Calculated properties

formula & symmetry & system & theory & remark & result \\
\hline
Cs1 Nb1 Te4 Tl2 & I-42m, No. 121 & - & GGA-PBEsol & without LO-TO splitting & highest zone-center phonon 264 cm⁻¹ \\
chalcopyrite InGaSb2 & - & silicon-for-indium substitution (Si(In)), 1 in 8 & r2SCAN+rVV10 & doubtful & substitution energy 1.5 eV \\
Ag1 Cs4 Cu1 Nb2 S8 & F222, No. 22 & - & GGA-PBEsol & - & electron effective mass 3.84 electron masses \\
BaIrO5 & P-1 & (010) surface, 11.6 Å film & vdW-DF-cx & doubtful: it includes the strain energy of another functional's geometry & surface energy 0.6 J/m² \\
Hf1 Si1 Ti1 & P-62m, No. 189 & (10-10)-oriented surface, 18.0 Å film & PET-OMat-S (machine-learned potential) & - & surface energy 2.1 J/m² \\
IrPd5 & P-6m2 & (11-20) surface, 6.8 Å film & r²SCAN & - & work function 4.8 eV \\
Al1 N8 Sc1 Y6 & R-3m, No. 166 & neutral scandium on the yttrium site (Sc(Y)) (site 3 of 3), 48-atom cell, from the pure elements & r2SCAN+rVV10 & doubtful: it includes the strain energy of another functional's geometry & formation energy -0.3 eV \\
Pt1 Ta2 & I4/mmm, No. 139 & - & OFR2 & - & density of states within about 0.2 eV of the Fermi level 0.970 states/eV per atom; mean Fermi velocity 3.881 10⁵ m/s \\
body-centered cubic gold & - & - & r²SCAN & - & density of states within about 0.2 eV of the Fermi level 0.270 states/eV per atom; mean Fermi velocity 14.68 10⁵ m/s \\
Ir3 La8 Se1 Te4 & R-3m, No. 166 & neutral iridium-site vacancy (V(Ir)), 32-atom cell, from the pure elements & GGA-PBEsol & - & formation energy 1.5 eV \\
Co1 Fe2 Ge1 & F-43m, No. 216 & (110)-oriented surface, 4.0 Å film & GGA-PBEsol & - & magnetic moment 1.5 μB per atom \\
Cu1 Fr1 O1 & Cmcm, No. 63 & (100)-oriented surface, 12.2 Å film & HISS+SOC & - & computed band gap 2.0 eV \\
Cl2 F1 H1 K1 V1 & Pmmm, No. 47 & - & HSE06 & - & magnetic moment 0.3 μB per atom \\
Hf1 S2 Se2 Te2 Zr2 & Cm, No. 8 & - & r2SCAN+D3(BJ) & - & mean distance from Se to its 3 nearest neighbours 2.686 Å; mean distance from Te to its 3 nearest neighbours 2.892 Å \\
AgPSe & Pnma & (100) surface, 6.1 Å film & GGA-PBEsol & - & density of states within about 0.2 eV of the Fermi level 0.130 states/eV per atom \\
tungsten diarsenide & C2/m, No. 12 & rhenium-for-tungsten substitution (Re(W)), 1 in 12 & r2SCAN+SOC & doubtful: it includes the strain energy of another functional's geometry & substitution energy 0.4 eV \\
Mo1 S4 Ta1 & Pc, No. 7 & - & rVV10 & - & lowest optical phonon at the zone centre (negative if imaginary) 104.5 cm⁻¹ \\
Mg1 Sr1 Zn1 & P31m, No. 157 & neutral magnesium self-interstitial (Mg(i)), 27-atom cell, from the pure elements & r²SCAN & - & formation energy 1.4 eV \\
S5 Te1 Zn6 & R3, No. 146 & selenium-for-sulfur substitution (Se(S)) (site 3 of 3), 1 in 20 & HSE12s & - & computed widest gap near the Fermi level 2.901 eV; computed gap between filled and empty levels 2.901 eV \\
Al2 Ba1 Te4 & P4/nbm, No. 125 & - & HISS & - & computed smallest direct gap 2.594 eV \\
Be1 Hg3 S4 & I-42m, No. 121 & (100)-oriented surface, 8.4 Å film & GGA-PBEsol & - & surface energy 0.6 J/m² \\
Ga2 Ge3 N8 Zn3 & Cmm2, No. 35 & lead-for-gallium substitution (Pb(Ga)) (site 1 of 2), 1 in 4 & SG4 & doubtful: it includes the strain energy of another functional's geometry & substitution energy 3.5 eV \\
C1 Hf1 W1 & P31m, No. 157 & - & GGA-PBEsol & - & density of states within about 0.4 eV of the Fermi level 0.478 states/eV per atom; shear modulus (Hill average) 140.2 GPa; Young's modulus (Hill average) 357.0 GPa; elastic constant C11 441.2 GPa; elastic constant C12 161.2 GPa; elastic constant C13 173.7 GPa \\
Ag3 Br1 Se3 Te1 & R3m, No. 160 & arsenic-for-selenium substitution (As(Se)), 1 in 12 & r²SCAN & - & lattice constant a 8.152 Å; lattice constant c 11.93 Å; mean distance from the doped site to its 4 nearest neighbours 2.558 Å; change in volume per atom -0.446 % \\
Al5 Fe1 Mn4 & P4/mmm, No. 123 & neutral aluminum-site vacancy (V(Al)) (site 1 of 3), 40-atom cell & r²SCAN & doubtful & net spin moment of the cell 45.62 μB \\
Al1 Br2 Cl4 Ti1 & P-1, No. 2 & - & MACE-MPA-0 (machine-learned potential) & doubtful: the cells may differ in a second way, such as a distortion that only some of them made, so their differences needn't come from the stated change & energy of mixing from TiAlBr6 and TiAlCl6 in the R-3 structure 11.55 meV/atom \\
Fe2 Np1 Si2 & I4/mmm, No. 139 & (100)-oriented surface, 3.9 Å film & GGA-PBEsol & doubtful: the result may have an error that comes from the set-up or the analysis & largest spin moment on one atom 1.303 μB \\
Mg2 S1 Te1 & R3m, No. 160 & (11-20)-oriented surface, 10.6 Å film & HSE06 & - & mean distance to the nearest neighbour 2.494 Å; distance between the film's outermost nuclei 9.433 Å; shortest distance between two atoms 2.357 Å \\
Fe1 Mn2 Ni1 & I-4m2, No. 119 & (100)-oriented surface, 7.0 Å film & r²SCAN & - & magnetic moment 2.9 μB per atom \\
Al1 C3 Ti2 W2 & P-6m2, No. 187 & - & r²SCAN & - & formation energy -0.4 eV per atom \\
Mn1 O8 Sb1 Sn2 & Cmmm, No. 65 & aluminum-for-tin substitution (Al(Sn)), 1 in 4 & PBEsol+U & - & density of states within about 0.4 eV of the Fermi level 0.036 states/eV per atom; spin polarisation near the Fermi level 97.82 %; net spin moment of the cell 7 μB; largest spin moment on one atom 3.831 μB \\
Au1 In1 Ni1 Sn1 & P3m1, No. 156 & neutral nickel-site vacancy (V(Ni)) (next to 2 Au and 6 Sn), 36-atom cell & PBEsol+DMFT & - & largest lasting moment of a d shell in the paramagnet 0.084 μB; largest instantaneous moment of a d shell 0.975 μB \\